Compound & Symmetry & Theory & Magnetization M [μ_B/atom] \\
\hline
LaScC$_2$ (lanthanum scandium carbide) & P-1 & r²SCAN+rVV10 & 0.00 \\
Ti$_5$B$_9$C & Amm2 & r²SCAN & 0.00 \\
PtSr$_3$N$_2$S$_2$ & Cm & r²SCAN & 0.03 \\
Sr5O3 & I4/mmm & r²SCAN & 0.00 \\
B$_5$C$_{36}$N$_5$ & P1 & r²SCAN & 0.00 \\
Mn$_2$LaSiC & Cmcm & r²SCAN & 0.00 \\
PdB$_3$ (palladium boride) & P-1 & r²SCAN & 0.00 \\
Ca-Sn compound CaSn$_2$ & R-3m & r²SCAN+rVV10 & 0.00 \\
ReK$_2$Cl$_2$F$_4$ & Pnma & r²SCAN & 0.00 \\
ScNiIr5SnB & Imm2 & r²SCAN & 0.12 \\
Ta-Fe-Ru-Al compound TaFeRuAl & F-43m & r²SCAN+rVV10 & 0.00 \\
TlLaTe$_2$ (thallium lanthanum telluride) & R-3m & r²SCAN+rVV10 & 0.00 \\